Q: What does r2SCAN+rVV10 give for orthorhombic barium disilicide (space group Pnma, #62)?
A: The shear modulus is 22 GPa and the Young's modulus is 55 GPa.

Q: What does r2SCAN+rVV10 give for Na2MgCl4 (space group Pbam, #55)?
A: The magnetic moment is 0.00 μ_B/atom.

Task: estimate the r2SCAN meta-GGA result for Ca6ZrO8 (space group Fm-3m, #225).
Answer: formation energy per atom -3.33 eV per atom

Q: What does r2SCAN meta-GGA give for the (0001) surface of 8H-SiC (space group P63mc) (remark: may be polar)?
A: The surface energy γ is 4.27 J/m^2.
In the lab, SiC (hexagonal, P63mc) shows a mean surface energy of 3 J/m².

Q: What does a photovoltaic cell's simulation (drift-diffusion, with HSE06's gap and AMSET on r2SCAN's bands) give for Tl2GeS3 (space group P-1, #2)?
A: The laser power converter efficiency at a wavelength of 520 nm is 15.1 %, the FF under 520 nm laser irradiation is 51 %, the Jsc/Pin (520 nm laser) is 193 mA/W and the open-circuit voltage under 520 nm laser illumination is 1.52 V.

Task: estimate the HSE06 hybrid DFT result for barium hexafluorosilicate (BaSiF6) (space group R-3m, #166).
Answer: calculated Eg^dir 10.16 eV

Task: estimate the r2SCAN meta-GGA result for MnP-type cobalt arsenide.
Answer: magnetic moment 0.17 μ_B/atom

Task: estimate the r2SCAN meta-GGA result for C14 NbCo2 (space group P63/mmc).
Answer: bulk modulus B 188 GPa